DFT results

- calcium vanadium oxide (Ca<sub>2</sub>VO<sub>4</sub>) (Pbam, No. 55), (010) face, 4.6 Å film: r²SCAN+D3(BJ)-ATM magnetization M 0.14 μB per atom
- barium cobalt oxide (BaCoO<sub>2</sub>) (P3<sub>1</sub>21, No. 152), (10-10) face, 16.4 Å film: r²SCAN magnetization M 0.75 μB per atom